rev-vdW-DF2 predicts that the reaction Ru(Me-amd)2(CO)2* → Ru(CH3NC(CH3)NCH2)(Me-amd)(CO)2* + H* on Ru(10-15) precovered with 5.9 Si per nm² (1.69 nm² cell, Me-amd: N,N'-dimethylacetamidinate) (remark: this method missed its lab check on clean surfaces' barriers) has a transition-state level on the energy profile, with the gas-phase reactant as zero of -1.77 eV.